Computed values

According to r²SCAN, a (120)-oriented surface of Fe4Co (space group I4/m, #87) has a work function Φ of 3.74 eV.
At the r²SCAN level, a (201)-oriented surface of NbSn (space group P213, #198) shows a work function Φ of 4.29 eV.
At the r2SCAN+rVV10 level, the (11-20) surface of BaTaS3 (space group P63/mmc) shows a work function Φ of 3.75 eV.
At the r²SCAN level, a (102)-oriented surface of chalcopyrite-type CuPN2 shows a work function Φ of 5.50 eV.
According to r2SCAN+rVV10, the (10-17) surface of La2Te (space group R-3m) has a work function Φ of 2.83 eV.
At the r2SCAN+rVV10 level, the (331) surface of PtIn2 (space group Fm-3m) shows a work function Φ of 4.38 eV.
At the r²SCAN level, a (10-12)-oriented surface of Hf2Ta2Al3 (space group P6/mmm, #191) shows a work function Φ of 4.09 eV.
At the r²SCAN level, a (101)-oriented surface of Sc4HfN5 (space group C2/m, #12) shows a work function Φ of 2.29 eV.